Computed values

crystal  case  theory  W–O distance to the leaving group [Å]
2nd intermediate of W-O scission in WO3 wet etching (etchant H3PO4, water solvent, cluster model WO2(OH)-OWO2OH)  no further explicit waters, etchant at 1 mol/L, a path on which the metal first binds the new group; at this point: with the bond whole and a new group other than water on the metal  B3LYP-D4/C-PCM  1.923